compound; symmetry; theory; remark; directionally averaged hole effective mass (harmonic mean) [m₀]
Pb2HfTiO6; P4/mmm, tetragonal; DFT-PBE; doubtful; 0.459